Within r²SCAN, WC-type NbN ((0001)-plane biaxial strain: -0.5%) is found to have a lowest zone-center optical phonon frequency (negative if imaginary) of 525.6 cm-1. Within r²SCAN, CdI2-type PdTe2 (external pressure of 4 GPa) is found to have a lowest zone-center optical phonon frequency (negative if imaginary) of 77.01 cm-1. NbP (space group I41md, #109) ((001)-plane biaxial strain: -3%) was studied in revPBE, where its lowest zone-center optical phonon frequency (negative if imaginary) equals 179.9 cm-1. Within MEAM (force field), hexagonal close-packed Mg ((10-10)-plane biaxial strain: -1.5%) is found to have a lowest zone-center optical phonon frequency (negative if imaginary) of 141.6 cm-1. Ni4TiAl3 (space group Im-3m) was studied in GGA-PBEsol, where its lowest zone-center optical phonon frequency (negative if imaginary) equals 116.0 cm-1. Within MACE-MPA-0 (machine-learned potential), AuRbTe2 (space group P63/mmc, #194) (in the unit cell of RbYTe2) is found to have a lowest zone-center optical phonon frequency (negative if imaginary) of -32.36 cm-1. Within revPBE, Be2CaCS (space group P3m1, #156) ((0001)-plane biaxial strain: +3.6%) is found to have a lowest zone-center optical phonon frequency (negative if imaginary) of 158.8 cm-1. Cu3Ag3Au2 (space group P4mm, #99) was studied in PET-MAD-S 1.6 (machine-learned potential), where its lowest zone-center optical phonon frequency (negative if imaginary) equals 71.50 cm-1.